Computed values

Within RPBE on r²SCAN geometries, the recoil ejection of H from the surface of Si(100)-(2×1), with one NH2 and one H on each dimer, and every NH2 on the same side of the row (momentum imparted along the outward normal to the topmost atom, H, held to the surface by 1 H-N bond, 1.18 nm² surface cell at 0 K) (remark: the same calculation in r2SCAN missed its lab check on differences between elements' cohesive energies) is found to have a frozen-atom removal energy (to take neutral H far away with every atom frozen) of 4.46 eV.

Within ωB97M-V/SMD//B3LYP-D4, the SiH(OH)₂–OSiH₃ + H2O reaction in aqueous solution (Si–O cleavage, cluster model of hydrogen silsesquioxane) (microsolvated by 3 additional waters, in pure water, associative channel) (remark: this method missed its lab check) is found to have a Gibbs energy of the reactant complex relative to the separated reactants (25 °C) of 12.5 kJ/mol, a Gibbs energy of the intermediate relative to the separated reactants (adduct, 25 °C) of 82.9 kJ/mol and a Gibbs energy of the product complex relative to the separated reactants (25 °C) of 22.8 kJ/mol.

The reaction HfCl4 → HfCl3* + Cl* at a full inhibitor layer of (dimethylamino)trimethylsilane (bound by SiMe3(NMe2) → SiC4H12N* + CH3*; 0.9 per nm²) on bare amorphous Al2O3 (1.11 nm² cell) was studied in ωB97M-V//r²SCAN+rVV10 (remark: not checked against measurements; an unconfirmed saddle; one patch of a glass that a learned potential made), where its transition-state energy (relative to the separated reactants) equals -1.95 eV, its activation barrier (from the adsorbed state) equals 0.82 eV and its shift of the transition-state energy by the inhibitor (inhibited less uninhibited surface, each at its best site) equals 0.76 eV.

diffusion of the Al self-interstitial along the Σ3 (112)[1-10] symmetric tilt grain boundary in L12 Al3Sc was studied in PBEsol (remark: not checked against measurements), where its migration barrier (along [1-10]) equals 0.67 eV, its migration barrier (along [11-1]) equals 0.99 eV, its migration barrier in the easiest direction minus the bulk's equals 0.63 eV and its migration barrier in the easiest direction minus the bulk's, plus the segregation energy equals -1.56 eV.